| Compound | Symmetry | System | Functional | Remark | Surface energy [J/m²] |
|---|---|---|---|---|---|
| La2Lu5Pd4 | I4/mmm | (001) surface | r2SCAN | - | 0.8 |
| InSn2Cl5 | I4/mcm | (301) surface | r2SCAN+rVV10 | - | 0.3 |
| ReRuOs | P2$_{1}$/m, No. 11 | (010) surface plane | r2SCAN | - | 3.0 |
| VMo$_{3}$N$_{4}$ | P6$_{3}$mc, No. 186 | (10$\bar{1}$1) surface plane | r2SCAN | - | 2.3 |
| antifluorite diberyllium boride | - | (211) surface plane | r2SCAN | - | 1.7 |
| Cr$_{9}$C$_{7}$N$_{2}$ | Amm2, No. 38 | (031) surface plane, spin-paired calculation | r2SCAN | - | 3.7 |
| B19 WIr | Pmma | (011) surface | r2SCAN | - | 3.1 |
| Li$_{2}$Cu$_{7}$NbV$_{2}$Te$_{12}$ | Cmm2, No. 35 | (201) surface plane | r2SCAN | may be polar | 0.3 |
| Hf3CN | C2/m | (10-1) surface | r2SCAN | - | 2.0 |
| CaDyLuTa$_{2}$WN$_{6}$ | C222$_{1}$, No. 20 | (010) surface plane | r2SCAN | - | 2.1 |
| Cs3KSe4 | Immm | (011) surface | r2SCAN+rVV10 | may be polar | 0.3 |
| Ti$_{2}$MoSi | Ama2, No. 40 | (102) surface plane | r2SCAN | - | 2.2 |
| Pd$_{2}$Ga$_{2}$O$_{7}$ | C2/m, No. 12 | (20$\bar{1}$) surface plane | r2SCAN | - | 0.9 |
| PbSc3Te6 | R-3 | (10-14) surface | r2SCAN | - | 0.3 |
| ScZr$_{2}$N$_{3}$ | P4/nmm, No. 129 | (111) surface plane | r2SCAN | - | 1.8 |
| SrPbTi$_{2}$O$_{6}$ | I4mm, No. 107 | (001) surface plane | r2SCAN+rVV10 | may be polar | 1.6 |